{"compound": "Ga dangling bond (backed by three N) with added F near the interface of SiO2 on the polar faces of GaN", "system": "at a depth of 0.7 Å in GaN, measured from interface 1 between its Ga face (0001) and SiO₂", "method": "HISS", "remark": "one site in one model; shallow levels aren't counted; a lower structure may be missing", "stable charge state across the GaN band gap [e]": 0.00}